First-principles data

1. Co2Mn3O8 (Pmn21), (010) surface, against: water: band alignment (HSE06, as a correction to r²SCAN) (remark: a learned potential puts a cut that couldn't be used 0.15 J/m² lower) HER driving force of conduction-band electrons at pH 7 from HSE06 -1.01 eV, HSE06 driving force for water oxidation at pH 7 2.02 eV, HSE06 minimum band-edge margin for overall water splitting at neutral pH -1.01 eV